Task: estimate the DFT (r2SCAN) result for monoclinic Cd8Be3O11 in Cc.
Answer: volume 12.8 Å³/atom

Task: estimate the DFT (r2SCAN) result for the (20-1) monoclinic Nb2PSe2 surface in P21/m.
Answer: surface energy 0.57 J/m2

Task: estimate the r²SCAN+rVV10 result for tetragonal In4SnBi4 in I4/m.
Answer: volume 28.7 Å³/atom

Task: estimate the hybrid DFT (HSE06) result for orthorhombic BaSi4O9 in Ama2.
Answer: volume 15.1 Å³/atom

Q: What does r²SCAN+rVV10 give for the (02-21) surface of PbHfO3 in R3c?
A: The surface energy is 1.37 J/m2.

Q: What does r²SCAN+rVV10 give for monoclinic Cd3Zn7Cl16 in P21/m?
A: The bulk modulus is 20 GPa.

Task: estimate the BEEF-vdW against the same mixture relaxed again result for monoclinic LiMg5Nb5O17(SO4) in Cc (compare: mixture).
Answer: energy in BEEF-vdW above the mixture of its competing phases 53 meV per atom

Task: estimate the r²SCAN+rVV10 result for trigonal LaAlGeTe in P-3m1.
Answer: volume 29.1 Å³/atom